Relaxed structures from a DFT study of Ba on Zn's site in Zn2SnO4 (P4122)

They can include metastable forms and reference structures, such as a clean host or a free molecule. Learned potentials proposed many of the starting structures, and made any amorphous part.

A periodic cell (BaO64Sn16Zn31, charge +1, atomic moments summing to 0.9 μB), relaxed in r2SCAN with forces of up to 0.24 eV/Å left:
112
Lattice="6.133 6.133 -8.6148 6.133 -6.133 -8.6148 -6.133 6.133 -8.6148" pbc="T T T"
O 6.075 4.582 -23.62
O 4.575 3.208 -21.63
O 4.592 6.067 -21.601
Zn 6.092 4.607 -21.49
Sn 3.067 4.71 -21.528
O 7.726 3.107 -21.43
O 2.929 4.569 -19.468
O 2.937 1.579 -19.355
Sn 7.557 3.042 -19.363
O 6.16 4.518 -19.398
O 9.049 1.549 -19.313
O 6.181 1.553 -19.333
O 2.932 7.716 -19.303
Zn 4.556 4.587 -18.295
O 7.688 0.044 -17.288
O 1.595 0.08 -17.263
Sn 3.139 1.434 -17.316
Sn 9.167 1.433 -17.254
O 1.612 2.914 -17.315
O 7.674 2.918 -17.312
O 1.575 6.198 -17.287
O 1.584 9.064 -17.318
O 4.606 0.037 -17.233
O 10.643 0.034 -17.236
Zn 6.144 1.368 -17.228
O 4.605 2.954 -17.192
O 4.573 6.206 -17.178
Zn 0.009 7.512 -17.238
Sn 3.072 7.575 -17.232
Zn 1.564 4.585 -16.163
Zn 7.668 4.571 -16.185
O -0.387 1.52 -15.413
O 3.476 1.522 -15.312
O 9.237 1.598 -15.191
O 3.221 7.705 -15.166
Zn 4.804 -0.001 -15.091
Zn 10.748 -0.047 -15.128
O 6.129 1.585 -15.142
Sn 4.763 3.094 -15.11
Zn -1.358 6.134 -15.098
Zn 4.759 6.156 -15.084
O -0.052 7.697 -15.143
Sn -1.422 9.196 -15.097
O 6.077 -1.558 -15.009
O 9.343 -1.577 -14.985
O -0.076 4.517 -15.044
O 3.198 4.528 -14.978
O 6.087 4.611 -15.016
O 3.195 -1.598 -14.948
Ba 1.472 1.527 -13.997
Zn 7.678 1.572 -13.981
Zn 1.568 7.684 -14.028
O -1.588 3.19 -13.061
O 4.615 -2.972 -13.007
O 4.518 -0.078 -12.954
O 4.525 3.199 -13.021
O -1.543 6.06 -12.993
O 4.609 6.098 -12.982
Sn 3.119 -1.569 -12.855
Zn 6.138 -1.361 -12.921
O 7.702 -0.053 -12.863
Zn -0.001 4.791 -12.913
Sn 3.104 4.764 -12.896
Zn 6.153 4.761 -12.924
O 1.578 6.124 -12.875
O 7.731 -2.92 -12.841
O 7.705 3.223 -12.836
O 1.516 3.498 -12.68
O 1.516 -0.395 -12.622
Zn -1.533 7.681 -11.863
Zn -1.563 1.565 -11.841
Zn 4.584 1.56 -11.839
Zn 4.573 7.685 -11.82
O -3.202 4.557 -10.864
Sn 7.579 -3.058 -10.77
O 2.959 -1.664 -10.801
O 6.205 -1.561 -10.83
Zn 7.517 0.007 -10.766
Sn 7.573 3.069 -10.772
O 0.036 4.615 -10.78
O 2.956 4.612 -10.814
O 6.207 4.574 -10.83
Zn 1.373 6.153 -10.779
O 6.212 -4.57 -10.723
Zn 1.352 -0.04 -10.678
O 0.087 1.601 -10.741
O 2.913 1.617 -10.695
O 6.197 1.57 -10.718
Sn 1.434 3.146 -10.677
Zn 4.588 -1.546 -9.701
Zn -1.576 4.561 -9.695
Zn 4.591 4.561 -9.71
Zn 6.083 -4.784 -8.723
O 1.569 0.076 -8.668
O 1.587 2.933 -8.65
O 4.461 -3.168 -8.599
O 4.574 0.069 -8.572
Zn -0.004 1.395 -8.617
Sn 3.079 1.442 -8.62
O -1.571 2.927 -8.532
O 4.569 2.928 -8.54
Zn -4.562 4.566 -7.54
Zn 1.557 4.594 -7.523
Sn 4.565 -3.019 -6.546
O -0.044 1.578 -6.526
O 3.223 1.582 -6.548
Sn -1.423 3.068 -6.469
O 3.162 -1.515 -6.391
Zn 1.567 1.564 -5.393
Sn 3.071 -1.438 -4.315
O 1.588 -0.048 -4.253
Zn 1.406 -0.008 -2.156

A periodic cell (BaO160Sn40Zn79), relaxed in r2SCAN:
280
Lattice="6.133 12.266 -8.6148 6.133 12.266 8.6148 12.266 -6.133 -8.6148" pbc="T T T"
O 18.004 7.662 -15.404
Zn 16.876 6.086 -15.138
O 16.802 9.318 -13.06
O 16.814 3.19 -12.999
O 16.843 6.066 -12.976
Sn 15.327 4.705 -12.911
O 13.828 6.074 -12.856
Zn 18.399 10.958 -12.904
O 13.839 9.336 -12.836
O 19.912 9.63 -12.669
Zn 16.827 7.699 -11.843
Zn 13.642 -0.001 -10.772
Sn 13.693 3.058 -10.769
O 12.322 4.558 -10.821
O 15.182 4.55 -10.844
Zn 13.634 6.125 -10.761
Sn 13.701 9.189 -10.771
O 12.335 10.686 -10.84
O 15.198 10.675 -10.849
Zn 19.78 12.299 -10.76
O 12.321 1.559 -10.72
O 15.188 1.571 -10.68
O 12.322 7.693 -10.713
O 15.193 7.704 -10.681
O 18.474 7.735 -10.732
Sn 19.824 9.288 -10.671
O 18.433 10.766 -10.731
O 18.45 13.848 -10.706
O 21.333 13.87 -10.678
Zn 16.801 4.55 -9.653
Zn 10.703 4.573 -9.698
Zn 10.717 10.671 -9.725
Zn 16.816 10.722 -9.65
Zn 12.202 -4.805 -8.716
O 13.822 0.053 -8.669
O 13.835 2.922 -8.699
O 13.829 6.188 -8.669
O 7.71 9.056 -8.699
O 13.839 9.057 -8.699
O 7.729 12.341 -8.653
O 13.858 12.314 -8.677
O 19.978 15.201 -8.701
O 10.696 0.062 -8.568
Zn 12.258 1.376 -8.624
Sn 15.32 1.425 -8.608
O 10.698 6.185 -8.567
O 16.829 6.195 -8.56
Zn 12.262 7.505 -8.616
Zn 18.384 7.522 -8.611
Sn 9.197 7.555 -8.619
Sn 15.325 7.564 -8.609
O 10.759 12.293 -8.649
O 19.968 12.342 -8.646
Zn 12.296 13.63 -8.619
Sn 15.343 13.705 -8.611
Zn 18.402 13.65 -8.608
Sn 21.468 13.706 -8.612
O 10.682 2.925 -8.541
O 10.68 9.053 -8.537
O 16.815 9.056 -8.521
O 16.837 12.337 -8.536
O 16.83 15.199 -8.525
Zn 13.817 -1.565 -7.55
Zn 19.939 16.844 -7.552
Zn 7.685 4.566 -7.544
Zn 13.814 4.568 -7.547
Zn 7.69 10.693 -7.544
Zn 13.822 10.702 -7.547
Zn 19.959 10.737 -7.51
O 9.624 13.779 -6.712
O 9.339 1.573 -6.551
O 9.338 7.694 -6.553
Sn 10.692 -3.026 -6.549
Zn 10.898 0.001 -6.469
O 12.202 1.565 -6.527
O 15.465 1.572 -6.539
Sn 10.827 3.065 -6.474
Zn 10.883 6.129 -6.465
Zn 17.02 6.133 -6.462
O 6.079 7.695 -6.515
O 12.199 7.699 -6.529
O 15.467 7.709 -6.541
O 18.335 7.698 -6.51
Sn 4.712 9.196 -6.463
Sn 10.821 9.195 -6.47
Sn 16.961 9.199 -6.452
Zn 10.948 12.264 -6.48
Zn 17.028 12.273 -6.453
O 15.494 13.845 -6.539
O 18.352 13.836 -6.506
O 12.294 13.856 -6.53
O 21.613 13.853 -6.541
Sn 16.977 15.332 -6.455
Sn 10.904 15.354 -6.501
Zn 17.015 18.386 -6.454
O 12.181 -1.614 -6.431
O 9.281 -1.523 -6.383
O 9.332 4.546 -6.386
O 12.2 4.563 -6.419
O 15.464 4.555 -6.386
O 6.066 10.716 -6.398
O 12.198 10.698 -6.414
O 15.466 10.686 -6.383
O 18.334 10.701 -6.397
O 15.477 16.813 -6.366
O 18.346 16.832 -6.395
O 21.592 16.815 -6.374
O 12.23 16.866 -6.397
O 9.312 10.663 -6.327
Zn 7.697 1.541 -5.394
Zn 13.815 1.602 -5.396
Zn 7.694 7.635 -5.386
Zn 13.812 7.697 -5.396
Ba 7.628 13.763 -5.378
Zn 13.863 13.836 -5.377
Zn 19.968 13.825 -5.386
Zn 19.911 19.958 -5.373
O 10.7 -0.061 -4.366
O 4.553 3.203 -4.396
O 10.688 3.192 -4.405
O 16.81 3.217 -4.388
O 4.565 6.066 -4.362
O 10.687 6.056 -4.371
O 16.825 6.077 -4.363
O 10.734 9.28 -4.391
O 16.812 9.343 -4.386
O 16.824 12.205 -4.359
O 10.649 15.462 -4.409
O 16.823 15.47 -4.384
O 16.835 18.334 -4.35
O 10.738 18.366 -4.359
Zn 6.135 -1.381 -4.314
Sn 9.201 -1.442 -4.301
O 7.704 -0.066 -4.251
Zn 6.131 4.739 -4.308
Sn 9.195 4.674 -4.314
Sn 15.317 4.712 -4.321
Zn 12.258 4.755 -4.318
O 7.695 6.034 -4.254
O 13.816 6.081 -4.272
Sn 15.317 10.834 -4.319
Zn 12.254 10.91 -4.313
Zn 18.394 10.893 -4.304
O 10.64 12.185 -4.343
O 13.822 12.213 -4.262
O 19.965 12.208 -4.257
Sn 9.221 17.041 -4.262
Zn 12.275 17.015 -4.3
Sn 15.335 16.965 -4.299
Zn 18.399 17.02 -4.302
O 13.856 0.034 -4.237
O 7.714 3.179 -4.231
O 13.827 3.229 -4.231
O 7.736 9.196 -4.174
O 13.825 9.346 -4.247
O 19.97 9.337 -4.224
Zn 6.081 10.748 -4.238
Sn 9.233 10.693 -4.221
O 13.845 15.477 -4.218
O 19.983 15.47 -4.221
O 13.837 18.338 -4.242
O 7.658 11.873 -3.977
Zn 4.598 1.555 -3.256
Zn 10.711 1.563 -3.233
Zn 10.685 7.645 -3.212
Zn 4.572 7.663 -3.212
Zn 16.815 7.695 -3.236
Zn 10.705 13.821 -3.222
Zn 16.839 13.824 -3.234
Zn 10.708 19.982 -3.223
Zn 16.84 19.954 -3.23
O 15.172 4.559 -2.258
O 15.161 10.699 -2.26
Zn 7.514 -0.011 -2.154
Sn 7.57 3.052 -2.161
Sn 13.69 3.075 -2.158
O 9.065 4.532 -2.243
O 2.923 4.56 -2.242
O 6.198 4.552 -2.223
O 12.309 4.566 -2.22
Zn 13.616 6.134 -2.174
Sn 13.667 9.201 -2.182
Sn 19.829 9.207 -2.151
O 9.107 10.552 -2.155
O 12.307 10.709 -2.221
O 18.455 10.702 -2.209
Zn 13.636 12.264 -2.16
Sn 13.699 15.328 -2.151
O 12.327 16.828 -2.208
O 15.191 16.817 -2.231
O 9.095 16.891 -2.173
Zn 13.64 18.396 -2.154
Sn 13.697 21.46 -2.156
O 2.925 1.575 -2.13
O 6.204 1.553 -2.117
O 9.071 1.567 -2.069
Zn 7.514 6.106 -2.146
O 6.174 7.649 -2.069
O 12.301 7.694 -2.108
O 15.15 7.71 -2.112
O 18.454 7.699 -2.115
Sn 7.557 9.142 -2.112
O 6.152 10.609 -2.116
Zn 7.456 12.201 -2.05
O 12.321 13.831 -2.103
O 15.191 13.841 -2.073
O 9.039 13.891 -2.071
O 12.323 19.964 -2.096
O 15.192 19.973 -2.072
O 9.05 7.641 -2.039
Zn 16.813 4.542 -1.12
Zn 4.581 4.589 -1.097
Zn 10.703 4.572 -1.082
Zn 16.808 10.736 -1.119
Zn 10.731 16.848 -1.052
Zn 10.728 10.677 -1.04
Sn 3.15 1.422 -0.096
O 1.623 2.907 -0.086
O 7.728 2.925 -0.091
O 13.783 6.182 -0.079
O 13.778 9.064 -0.116
O 13.823 12.324 -0.064
O 13.838 15.187 -0.084
O 13.829 18.45 -0.058
O 4.622 2.954 0.024
O 7.689 6.166 -0.037
O 16.74 6.159 -0.036
Zn 6.125 7.486 0.026
Sn 9.191 7.536 0.026
Zn 12.239 7.516 0
Sn 15.274 7.566 -0.042
O 7.697 9.018 -0.044
O 16.686 9.116 0
O 7.693 12.327 -0.039
Zn 12.264 13.64 0
Sn 9.206 13.699 -0.008
Sn 15.327 13.694 -0.003
O 7.709 15.196 -0.022
Zn 12.27 19.773 0.002
O 4.549 6.181 0.068
O 10.692 6.17 0.069
O 4.537 9.043 0.102
O 10.677 9.034 0.106
O 10.698 12.322 0.054
O 10.694 15.188 0.088
O 10.707 18.468 0.072
O 10.692 21.327 0.084
Zn 7.714 4.556 1.08
Zn 7.681 10.686 1.075
Zn 13.781 10.699 1.05
O 15.33 7.742 2.02
O 6.061 7.696 2.116
O 9.322 7.692 2.093
O 12.174 7.687 2.112
O 9.339 13.836 2.066
O 12.206 13.821 2.101
Zn 4.739 6.134 2.155
Sn 4.692 9.196 2.162
Sn 10.811 9.184 2.166
O 6.065 10.698 2.206
O 9.324 10.68 2.236
O 12.187 10.687 2.207
Zn 10.881 12.257 2.151
Sn 10.835 15.325 2.154
O 9.344 16.818 2.241
O 12.206 16.826 2.205
Zn 10.891 18.397 2.158
O 3.19 4.514 2.261
Zn 7.676 7.684 3.241
Zn 7.693 13.822 3.224
O 10.676 9.335 4.232
O 10.697 12.197 4.246
Sn 9.191 10.83 4.304
Zn 6.125 10.893 4.306
Sn 9.194 16.962 4.306
O 7.7 9.337 4.391
O 7.692 12.206 4.357
O 6.192 10.697 6.406
O 9.052 10.685 6.372
Zn 7.511 12.255 6.458

A periodic cell (BaO64Sn16Zn31), relaxed in HSE06 with forces of up to 0.15 eV/Å left:
112
Lattice="6.133 6.133 -8.6148 6.133 -6.133 -8.6148 -6.133 6.133 -8.6148" pbc="T T T"
O 6.062 4.569 -23.645
O 4.55 3.2 -21.64
O 4.569 6.062 -21.593
Zn 6.091 4.635 -21.492
Sn 3.066 4.703 -21.53
O 7.743 3.103 -21.425
O 2.927 4.56 -19.479
Sn 7.562 3.042 -19.373
O 6.176 4.509 -19.384
O 2.934 1.589 -19.343
O 6.191 1.558 -19.34
O 9.047 1.551 -19.299
O 2.933 7.724 -19.293
Zn 4.564 4.586 -18.299
O 1.609 0.088 -17.264
O 7.692 0.055 -17.284
Sn 3.142 1.44 -17.317
Sn 9.174 1.426 -17.251
O 1.63 2.921 -17.328
O 7.685 2.916 -17.322
O 1.579 6.21 -17.283
O 1.593 9.066 -17.328
O 10.641 0.038 -17.24
O 4.6 0.054 -17.239
Zn 6.149 1.374 -17.228
O 4.595 2.961 -17.181
O 4.565 6.217 -17.183
Sn 3.072 7.578 -17.233
Zn 1.558 4.582 -16.166
Zn 7.676 4.569 -16.189
O -0.379 1.541 -15.381
O 3.474 1.534 -15.326
O 9.238 1.609 -15.2
O 3.22 7.71 -15.179
Zn 4.798 0.006 -15.089
Zn 10.766 -0.043 -15.131
O 6.117 1.596 -15.129
Sn 4.758 3.096 -15.111
O -0.089 4.52 -15.058
Zn -1.365 6.135 -15.09
Zn 4.752 6.15 -15.082
O -0.066 7.706 -15.141
Sn -1.429 9.199 -15.09
O 6.056 -1.565 -15.012
O 9.334 -1.584 -14.979
O 3.196 4.518 -14.973
O 6.079 4.601 -15.028
O 3.192 -1.604 -14.941
Ba 1.51 1.508 -14
Zn 7.685 1.564 -13.987
Zn 1.565 7.682 -14.022
O -1.604 3.189 -13.063
O 4.602 -2.97 -13.011
O 4.521 3.195 -13.033
O -1.565 6.059 -12.993
O 4.6 6.078 -12.98
Sn 3.106 -1.557 -12.853
Zn 6.136 -1.365 -12.915
O 4.521 -0.087 -12.95
O 7.707 -0.066 -12.865
Zn 0.004 4.794 -12.918
Sn 3.094 4.754 -12.897
Zn 6.152 4.754 -12.925
O 1.595 6.115 -12.879
O 7.727 -2.921 -12.833
O 7.711 3.218 -12.83
O 1.533 3.469 -12.681
O 1.542 -0.376 -12.625
Zn -1.533 7.68 -11.865
Zn -1.563 1.564 -11.848
Zn 4.583 1.558 -11.84
Zn 4.569 7.675 -11.817
O -3.202 4.55 -10.871
Sn 7.579 -3.056 -10.771
O 2.971 -1.682 -10.809
O 6.218 -1.567 -10.819
Zn 7.523 0.004 -10.768
Sn 7.578 3.07 -10.774
O 0.055 4.598 -10.769
O 2.96 4.592 -10.828
O 6.22 4.565 -10.824
Zn 1.375 6.148 -10.782
O 6.219 -4.56 -10.722
Zn 1.345 -0.044 -10.692
O 0.088 1.608 -10.74
O 2.924 1.63 -10.677
O 6.213 1.578 -10.724
Sn 1.441 3.137 -10.691
Zn 4.589 -1.544 -9.696
Zn -1.562 4.571 -9.697
Zn 4.586 4.561 -9.71
Zn 6.087 -4.789 -8.701
O 1.574 0.084 -8.67
O 1.588 2.936 -8.66
O 4.453 -3.163 -8.584
O 4.567 0.084 -8.571
Zn -0.004 1.401 -8.618
Sn 3.076 1.446 -8.622
Zn 6.139 1.389 -8.624
O -1.583 2.933 -8.523
O 4.561 2.927 -8.528
Zn -4.566 4.569 -7.543
Zn 1.546 4.601 -7.525
O 3.212 1.594 -6.561
Sn 4.572 -3.026 -6.537
O -0.062 1.586 -6.521
Sn -1.437 3.069 -6.466
O 3.163 -1.533 -6.378
Zn 1.562 1.561 -5.389
Sn 3.071 -1.437 -4.313
O 1.588 -0.061 -4.256
Zn 1.402 -0.004 -2.157

A periodic cell (BaO64Sn16Zn31, charge +2), relaxed in HSE06:
112
Lattice="6.133 6.133 -8.6148 6.133 -6.133 -8.6148 -6.133 6.133 -8.6148" pbc="T T T"
O 6.059 4.58 -23.624
O 4.583 3.217 -21.63
O 4.587 6.06 -21.609
Zn 6.092 4.597 -21.497
Sn 3.066 4.709 -21.521
O 7.733 3.112 -21.431
Zn 4.567 7.696 -20.452
O 2.937 4.557 -19.476
Sn 7.569 3.047 -19.369
O 6.175 4.514 -19.412
O 2.943 1.588 -19.331
O 6.204 1.553 -19.33
O 9.049 1.56 -19.303
O 2.934 7.721 -19.295
Zn 4.567 4.59 -18.294
O 1.596 0.092 -17.255
O 7.692 0.063 -17.282
Sn 3.133 1.435 -17.299
Sn 9.162 1.449 -17.254
O 1.61 2.906 -17.319
O 7.68 2.928 -17.323
O 1.579 6.21 -17.285
O 1.593 9.064 -17.328
O 10.636 0.05 -17.241
O 4.601 0.055 -17.23
Zn 6.141 1.39 -17.221
O 4.593 2.951 -17.176
O 4.57 6.215 -17.181
Sn 3.073 7.576 -17.235
Zn 1.559 4.59 -16.173
Zn 7.663 4.586 -16.178
O -0.41 1.505 -15.425
O 3.452 1.525 -15.292
O 9.239 1.61 -15.203
O 3.223 7.71 -15.178
Zn 10.717 -0.057 -15.132
Zn 4.789 0.001 -15.082
O 6.113 1.591 -15.137
Sn 4.749 3.091 -15.102
Zn -1.363 6.136 -15.097
Zn 4.758 6.152 -15.087
O -0.065 7.703 -15.14
Sn -1.424 9.192 -15.096
O 6.057 -1.56 -15.006
O 9.343 -1.58 -14.974
O -0.087 4.499 -15.049
O 3.189 4.512 -14.968
O 6.072 4.597 -15.016
O 3.195 -1.608 -14.941
Ba 1.427 1.512 -14.021
Zn 7.676 1.569 -13.98
Zn 1.568 7.68 -14.039
O -1.59 3.185 -13.074
O 4.604 -2.973 -13.011
O 4.517 3.199 -13.024
O -1.539 6.042 -12.98
O 4.603 6.083 -12.978
Sn 3.119 -1.566 -12.864
Zn 6.142 -1.369 -12.916
O 4.512 -0.088 -12.945
O 7.709 -0.066 -12.867
Sn -3.061 4.689 -12.92
Zn 0.002 4.771 -12.914
Sn 3.109 4.758 -12.9
Zn 6.16 4.756 -12.923
O 1.581 6.107 -12.882
O 7.747 -2.923 -12.832
O 7.717 3.222 -12.827
O 1.512 -0.389 -12.652
O 1.528 3.479 -12.685
Zn 4.59 1.559 -11.835
Zn -1.531 7.673 -11.849
Zn 4.579 7.679 -11.823
O -3.196 4.548 -10.868
Sn 7.591 -3.057 -10.771
O 2.959 -1.661 -10.821
O 6.223 -1.573 -10.828
Zn 7.52 0.005 -10.763
O 0.1 1.606 -10.752
Sn 7.581 3.067 -10.771
O 0.055 4.604 -10.781
O 2.955 4.605 -10.825
O 6.223 4.57 -10.826
Zn 1.391 6.148 -10.781
O 6.226 -4.566 -10.721
Zn 1.366 -0.036 -10.682
O 2.915 1.628 -10.685
O 6.211 1.578 -10.723
Sn 1.444 3.137 -10.68
Zn 4.593 -1.532 -9.708
Zn -1.567 4.567 -9.689
Zn 4.6 4.558 -9.716
Zn 6.083 -4.767 -8.735
O 1.573 0.09 -8.67
O 1.596 2.942 -8.659
O 4.457 -3.162 -8.59
O 4.568 0.084 -8.571
Zn -0.005 1.402 -8.616
Sn 3.079 1.446 -8.616
Zn 6.143 1.389 -8.628
O -1.576 2.927 -8.525
O 4.557 2.935 -8.529
Zn -4.562 4.562 -7.545
Zn 1.539 4.6 -7.519
O 3.224 1.594 -6.552
Sn 4.553 -3.012 -6.547
O -0.056 1.584 -6.523
Sn -1.43 3.065 -6.471
O 3.16 -1.521 -6.375
Zn 1.562 1.56 -5.392
O 1.6 -0.057 -4.248
Zn 1.422 -0.011 -2.151

A periodic cell (BaO64Sn16Zn31, charge +2, net moment 2 μB), relaxed in HSE06 with forces of up to 0.17 eV/Å left:
112
Lattice="6.133 6.133 -8.6148 6.133 -6.133 -8.6148 -6.133 6.133 -8.6148" pbc="T T T"
O 6.057 4.584 -23.599
O 4.586 3.223 -21.623
O 4.588 6.05 -21.589
Zn 6.072 4.557 -21.486
O 7.719 3.125 -21.427
O 2.927 4.557 -19.477
Sn 7.572 3.037 -19.368
O 6.173 4.525 -19.437
O 2.936 1.589 -19.34
O 6.203 1.564 -19.332
O 9.062 1.57 -19.286
O 2.937 7.715 -19.293
Zn 4.545 4.59 -18.29
O 1.595 0.089 -17.259
O 7.729 0.066 -17.274
Sn 3.137 1.427 -17.313
O 1.582 2.891 -17.327
O 7.665 2.95 -17.324
O 1.583 6.206 -17.286
O 1.593 9.063 -17.327
O 4.602 0.051 -17.231
O 10.66 0.072 -17.238
Zn 6.136 1.374 -17.226
Sn 9.143 1.494 -17.238
O 4.58 2.959 -17.184
O 4.576 6.216 -17.19
Zn 0.015 7.521 -17.241
Sn 3.076 7.575 -17.233
Zn 1.571 4.588 -16.172
Zn 7.66 4.6 -16.161
Zn 1.569 10.695 -16.165
O -0.412 1.478 -15.491
O 3.439 1.537 -15.311
O 9.251 1.61 -15.194
O 3.223 7.708 -15.178
Zn 10.699 -0.055 -15.07
Zn 4.785 0.009 -15.09
O 6.108 1.59 -15.138
Sn 4.747 3.091 -15.107
O -0.076 4.481 -15.057
Zn -1.352 6.135 -15.086
Zn 4.758 6.152 -15.084
O -0.064 7.71 -15.14
Sn -1.433 9.192 -15.096
O 6.049 -1.557 -15.002
O 9.338 -1.584 -14.973
O 3.193 4.514 -14.973
O 6.068 4.598 -15.02
O 3.182 -1.611 -14.934
Ba 1.443 1.519 -14.03
Zn 7.665 1.575 -13.979
Zn 1.572 7.663 -14.035
O -1.581 3.166 -13.087
O 4.602 -2.984 -13.01
O 4.525 3.198 -13.03
O -1.545 6.048 -12.996
O 4.609 6.073 -12.978
Sn 3.124 -1.586 -12.864
Zn 6.132 -1.36 -12.921
Sn 9.185 -1.421 -12.908
O 4.475 -0.081 -12.945
O 7.699 -0.062 -12.867
Sn -3.051 4.692 -12.922
Zn 0.02 4.786 -12.909
Sn 3.105 4.753 -12.898
Zn 6.165 4.752 -12.931
O 1.605 6.114 -12.87
O 7.742 -2.923 -12.836
O 7.726 3.219 -12.83
O 1.458 -0.419 -12.652
O 1.557 3.453 -12.677
Zn -1.562 1.565 -11.828
Zn 4.586 1.574 -11.837
Zn -1.529 7.651 -11.849
Zn 4.576 7.659 -11.831
O -3.184 4.541 -10.872
Sn 7.587 -3.057 -10.783
O 2.942 -1.648 -10.826
O 6.214 -1.574 -10.834
Zn 7.512 0.009 -10.762
O 0.108 1.602 -10.753
Sn 7.595 3.064 -10.775
O 0.071 4.605 -10.767
O 2.983 4.605 -10.811
O 6.24 4.569 -10.824
Zn 1.39 6.147 -10.778
O 6.218 -4.571 -10.713
Zn 1.364 -0.02 -10.655
O 2.914 1.612 -10.678
O 6.21 1.585 -10.721
Sn 1.449 3.144 -10.68
Zn 4.623 4.514 -9.753
Zn 4.587 -1.514 -9.712
Zn -1.552 4.564 -9.693
Zn 6.108 -4.728 -8.754
O 1.572 0.093 -8.657
O 1.597 2.941 -8.659
O 4.449 -3.146 -8.588
O 4.569 0.092 -8.565
Zn -0.005 1.414 -8.611
Sn 3.078 1.453 -8.611
O -1.577 2.928 -8.522
O 4.563 2.947 -8.526
Zn 1.533 4.596 -7.521
O 3.223 1.601 -6.551
Sn 4.552 -3.003 -6.547
O -0.056 1.586 -6.52
Sn -1.432 3.064 -6.471
O 3.161 -1.519 -6.375
Zn 1.56 1.55 -5.39
O 1.6 -0.062 -4.252
Zn 1.437 -0.014 -2.164

A periodic cell (BaO64Sn16Zn31, charge +1, net moment 1 μB), relaxed in HSE06 with forces of up to 0.16 eV/Å left:
112
Lattice="6.133 6.133 -8.6148 6.133 -6.133 -8.6148 -6.133 6.133 -8.6148" pbc="T T T"
O 6.071 4.577 -23.605
O 4.564 3.212 -21.639
O 4.6 6.042 -21.588
Zn 6.059 4.545 -21.486
O 7.723 3.131 -21.422
O 2.935 4.564 -19.487
Sn 7.58 3.026 -19.357
O 6.187 4.52 -19.423
O 2.94 1.593 -19.342
O 6.197 1.568 -19.343
O 9.056 1.556 -19.304
O 2.935 7.727 -19.295
Zn 4.547 4.595 -18.295
O 1.609 0.092 -17.254
O 7.688 0.065 -17.287
Sn 3.139 1.448 -17.311
O 1.633 2.928 -17.335
O 7.684 2.924 -17.322
O 1.583 6.215 -17.286
O 1.595 9.067 -17.328
O 10.643 0.043 -17.234
O 4.594 0.058 -17.231
Zn 6.141 1.376 -17.222
Sn 9.176 1.426 -17.249
O 4.599 2.969 -17.187
O 4.576 6.224 -17.19
Sn 3.074 7.579 -17.236
Zn 1.56 4.586 -16.169
Zn 7.673 4.571 -16.164
O -0.369 1.553 -15.391
O 3.442 1.543 -15.314
O 9.242 1.61 -15.2
O 3.222 7.718 -15.179
Zn 4.785 0.012 -15.094
Zn 10.752 -0.031 -15.134
O 6.103 1.592 -15.127
Sn 4.745 3.093 -15.11
O -0.087 4.526 -15.062
Zn -1.362 6.142 -15.088
Zn 4.756 6.15 -15.081
O -0.067 7.719 -15.141
Sn -1.434 9.206 -15.107
O 6.053 -1.557 -15.009
O 9.341 -1.576 -14.981
O 3.197 4.524 -14.974
O 6.072 4.597 -15.023
O 3.184 -1.611 -14.919
Ba 1.469 1.457 -13.993
Zn 7.677 1.58 -13.99
Zn 1.564 7.668 -14.035
O -1.601 3.187 -13.069
O 4.615 -2.995 -13.011
O 4.517 3.193 -13.034
O -1.559 6.056 -12.994
O 4.598 6.068 -12.982
Zn 6.146 -1.359 -12.924
Sn 9.192 -1.414 -12.922
O 4.483 -0.089 -12.941
O 7.705 -0.055 -12.87
Sn -3.058 4.695 -12.924
Sn 3.089 4.746 -12.897
Zn 0.006 4.784 -12.925
Zn 6.154 4.751 -12.924
O 1.593 6.115 -12.88
O 7.74 -2.914 -12.836
Sn 3.146 -1.602 -12.846
O 7.716 3.222 -12.828
O 1.538 3.446 -12.7
O 1.476 -0.441 -12.608
Zn -1.536 7.661 -11.858
Zn -1.565 1.569 -11.848
Zn 4.585 1.574 -11.834
Zn 4.591 7.646 -11.815
O -3.198 4.55 -10.87
Sn 7.585 -3.053 -10.775
O 2.955 -1.663 -10.814
O 6.215 -1.564 -10.836
Zn 7.522 0.01 -10.766
O 0.105 1.594 -10.755
Sn 7.58 3.074 -10.775
O 0.052 4.596 -10.777
O 2.958 4.591 -10.829
O 6.225 4.57 -10.823
Zn 1.374 6.139 -10.781
O 6.23 -4.561 -10.722
O 2.907 1.604 -10.683
O 6.213 1.581 -10.724
Sn 1.443 3.142 -10.704
Zn 1.361 -0.032 -10.627
Zn 4.598 -1.536 -9.691
Zn -1.562 4.576 -9.697
Zn 4.59 4.57 -9.718
Zn 6.088 -4.786 -8.714
O 1.592 2.936 -8.673
O 4.441 -3.158 -8.591
O 1.575 0.089 -8.642
O 4.567 0.09 -8.572
Zn -0.001 1.414 -8.612
Zn 6.142 1.391 -8.627
Sn 3.08 1.452 -8.617
O -1.58 2.934 -8.523
O 4.56 2.936 -8.535
Zn -4.565 4.566 -7.55
Zn 1.543 4.603 -7.535
O 3.217 1.607 -6.558
Sn 4.575 -3.015 -6.545
O -0.057 1.587 -6.52
Sn -1.427 3.068 -6.474
O 3.165 -1.527 -6.378
Zn 1.563 1.557 -5.384
O 1.591 -0.062 -4.255
Zn 1.415 -0.006 -2.158
